| formula | symmetry | case | method | remark | result |
|---|---|---|---|---|---|
| TiSi2 | Fddd | Pt incorporated on the Ti sublattice, rich limits from the elemental reference phases or the onset of spontaneous vacancy formation, neglecting secondary compound phases | optB86b-vdW on r²SCAN geometries | not checked against measurements | dissolution energy of Pt from bulk Pt (Ti-rich) 1.24 eV; dissolution energy of Pt from bulk Pt (Si-rich) -0.41 eV |
| aqueous [Cu(H2NSO3)(H2O)3] | - | roughly tetrahedral, singlet, ligand bound by 1 amide N; ligand, in any protonation state: sulfamate | ωB97M-V/SMD//B3LYP-D4 with no outer waters | - | q_IAO(Cu) 0.73 e; IAO charge on the H2NSO3 ligand -0.79 e; mean q_IAO per H₂O ligand 0.02 e; IAO charge on the most positive H 0.435 e |
| amorphous indium gallium zinc oxide with an atomic ratio of In:Ga:Zn = 2:3:1 | - | Ga atom (bonded to 5 O; 3.21 Å from the defect) at an O vacancy holding one H (charge -1; as H on metal; the missing O was bonded to 1 In and 2 Ga; nearest metals Ga at 2.0 Å, In at 2.1 Å, Ga at 2.2 Å, Ga at 2.6 Å and Ga at 3.4 Å) | HSE06 on r²SCAN geometries | such values missed their lab check; a learned potential made the glass; it may ionize in a larger cell; metals trap two of the electrons, and in HSE06 such forms are almost never as stable as charge +1 | ⁷¹Ga NMR quadrupolar coupling parameter C_Q -19.1 MHz |
| baddeleyite-type (P21/c) ZrO2 with 12.5% Ta substitution and 3.12% charge-compensating vacancies, both as a share of cation sites | - | zero pressure, one Zr27Ta4O64 SQS | r²SCAN+rVV10 | - | monoclinic angle β 99.1 °; cell volume divided by the number of cation sites 34.56 Å^3 |
| bixbyite In2O3 | - | In vacancy, In position of site symmetry S6, defect charge -3, defect density 1E20/cm³, 300 K, BTE-RTA, electron-phonon scattering not included | PBEsol (partly with r²SCAN force constants) + T-matrix and Boltzmann transport | the same calculation in r2SCAN missed its lab check on dopants that give free carriers; the defect's scattering is probably a little low; a lower structure may have been missed; this charge state may not be the stable one | frequency up to which the spectral thermal conductivity integrates to 50% of κ_lat 1.2 THz; phonon mean free path Λ corresponding to a normalized cumulative thermal conductivity of 50% 130 nm |
| Cl at the coincidence interface of Cu(111) with Ta-terminated WC-type TaN(0001) | - | substituting on the most compressed Cu site, one solute atom per 0.66 nm², matched at 4:3 surface cells, rotated by 30°, TaN strained by -0.6% and -0.6% | r2SCAN | not checked against measurements; an idealized interface, with no sites tried inside the TaN | energy of the segregated solute minus that of the solute on a substitutional site in bulk Cu 0.13 eV |
| dissociative (e,2e) reaction of gas-phase Si2H5Cl leading to neutral SiH2ClSiH2 and the H⁺ ion | - | parent molecule: chlorodisilane | ωB97M-V//ωB97X-D3(BJ) | not checked against measurements | thermochemical threshold at 0 K 17.23 eV |
| SnO⁻ formation by electron attachment to gas-phase SnO2 with loss of a neutral oxygen atom | - | - | PBE0-D3(BJ)//ωB97X-D3(BJ) | not checked against measurements | thermochemical threshold at 0 K 1.63 eV |
| CaF2 | Fm-3m | Ni interstitial | HSE06 | the guest may have taken a host atom's site | r_min(Ni–F), charge state q = -1 1.94 Å |
| gas-phase dissociative electron attachment e⁻ + Mo(CO)(CNMe) → Mo(CO) + CNMe⁻ (as loosely held pieces) | - | CNMe: methyl isocyanide | PBE0-D3(BJ)//ωB97X-D3(BJ) | not checked against measurements; a ground state's spin is unsure | thermochemical threshold at 0 K 2.17 eV |
| WSi2 | I4/mmm | free-standing (110) slab, 0.68 nm thick,, 3 atomic planes, ordered array of 5.6 H adatoms per nm² on the upper surface, at 300 K, current flow in the [1-1-1] direction | PBEsol on rescaled r²SCAN geometries | not checked against measurements | ballistic-limit G/W (chemical potential shift Δμ = -0.2 eV) 6.94 G₀/nm; ballistic-limit G/W (chemical potential shift Δμ = -0.1 eV) 6.95 G₀/nm; ballistic-limit G/W (chemical potential shift Δμ = +0.1 eV) 4.53 G₀/nm; ballistic-limit G/W (chemical potential shift Δμ = +0.2 eV) 4.45 G₀/nm |
| surface reaction CH3CH* → CH2CH* + H* on the Ni-terminated δ-Ni2Si(100) surface (axes b < a < c) | - | - | rev-vdW-DF2 | not checked against measurements | energy change of the surface reaction, each species adsorbed on its own -0.03 eV |
| gas-phase dissociative ionization e⁻ + MgCpH → MgCp⁺ + H + 2 e⁻ | - | - | ωB97M-V//ωB97X-D3(BJ) | not checked against measurements | thermochemical threshold at 0 K 9.58 eV |
| amorphous HfO2 with 6.7×10¹⁴ OH/cm² | - | reaction O-[C4H12NSi]* + HfCp2Me2 → O-Hf(C5H5)2Me* + [C4H12NSi]Me (HfCp2Me2 = bis(cyclopentadienyl)dimethylhafnium) at a full inhibitor layer of bis(dimethylamino)dimethylsilane (bound by SiMe2(NMe2)2 + H* → SiC4H12N* + C2H7N; 1.7 per nm²), less one molecule per cell,, lateral cell area 1.19 nm², under 10 Pa of gas | transition-state theory on HSE06-D3(BJ)//r²SCAN+rVV10 | not checked against measurements; an unconfirmed saddle; one patch of a glass that a learned potential made; other bonds change too; with estimated vibrations | log10(net TOF / s⁻¹) at 150 °C, without competing reactions -24.3; log10(net TOF / s⁻¹) at 250 °C, without competing reactions -18.5; log10(net TOF / s⁻¹) at 350 °C, without competing reactions -16.0 |
| dehydrated a-SiO2 surface carrying free OH groups (1.4 per nm²) alongside strained, exposed Si atoms | - | Cl atom (in Cl3Si; bonded to Si; accepting an H bond from O; one of 3 alike) of reacted SiCl4 (split into Cl3Si (on O) and Cl (on Si)), adsorbed at a surface density of 0.69 × 10¹⁴ per cm² | HSE06 ΔSCF on r²SCAN+rVV10 geometries | not checked against measurements; one small patch, and a learned potential made the glass; the surface is metastable, as it has a lower form; other products may be lower | Cl 2p3/2 binding energy shift relative to Cl bonded to Si in gas-phase SiCl4 -0.56 eV |
| gas-phase ligand exchange Pt(MeCp)(CH3)3 + Si2H6 → PtH(MeCp)(CH3)2 + CH3SiH2SiH3 | - | - | ωB97M-V//ωB97X-D3(BJ) | not checked against measurements; part of the path wasn't followed, so the barrier may be higher | activation enthalpy ΔH‡ at 298 K for the singlet pathway from isolated reactants 138.7 kJ mol⁻¹ |